{"compound": "Zn at the Σ5 (310)[001] symmetric tilt grain boundary in fcc Al", "system": "0.99 solute atoms per nm²", "method": "RPBE", "remark": "the same calculation in r2SCAN missed its lab check", "E_seg at the most stable site (reference: most stable site in bulk Al, negative = bound) [eV]": -0.13}